Simulation summary

According to DFT-r2SCAN, Si on the In site next to Mg on the In site in bixbyite indium(III) oxide (charge state 0, at the In site coordinated by 6 O at 2.13–2.23 Å) (remark: such values missed their lab check, which had only other elements) has an initial-state In 3d BE shift vs. pristine bulk (one atom, 3.8 Å from defect center) of -0.03 eV, an initial-state In 3d BE shift vs. pristine bulk (one atom, 4.4 Å from defect center) of -0.12 eV, an initial-state In 3d BE shift vs. pristine bulk (one atom, 4.6 Å from defect center) of -0.22 eV and an initial-state In 3d BE shift vs. pristine bulk (one atom, 5.7 Å from defect center) of 0.38 eV.